compound	space group	system	theory	remark	surface energy [J/m2]
LaNiAs2	P4/nmm	(100) surface, 5.9 Å film	BLYP	doubtful: it includes the strain energy of another functional's geometry	0.72
LaPdSn	Pnma	(001) surface, 11.9 Å film	r2SCAN+SOC	doubtful: it includes the strain energy of another functional's geometry	1.24
AgPt	R-3m	(10-11) surface plane, 9.6 Å thick film	r2SCAN+SOC	doubtful: it includes the strain energy of another functional's geometry	1.38
AlIn4As3Sb2	Cm	(010) surface plane, 8.7 Å thick film	DFT-LDA	doubtful: it includes the strain energy of another functional's geometry	0.62
Zn4Ba3Ge2	C2/m	(010) surface plane, 8.8 Å thick film	PET-OMAD-S (machine-learned potential)	-	0.69
SrZrO3	C2/c	(001) surface, 11.1 Å film	SevenNet-l3i5 (machine-learned potential)	-	0.85
Al3AsSb2	P6_3mc	(10-10) surface plane, 11.0 Å thick film	r²SCAN	-	0.56
PtPd6Au2	C2/m	(100) surface, 8.3 Å film	DFT-LDA	doubtful: it includes the strain energy of another functional's geometry	2.19